Simulation summary

Formula	Symmetry	System	Theory	Remark	Result
monoclinic BiFePb2O6(010) surface	C2/m, #12	film 5.7 angstroms in thickness	DFT-PBEsol	not the ground state	ionization potential (IP) 5.20 eV
monoclinic AlAg3	C2/c, #15	gold atom occupying a silver lattice site (Au_Ag) (next to 8 Ag and 4 Al), 1 out of 24	DFT-r2SCAN	-	average DOS within approximately ±0.4 eV of the Fermi level 0.271 states/eV per atom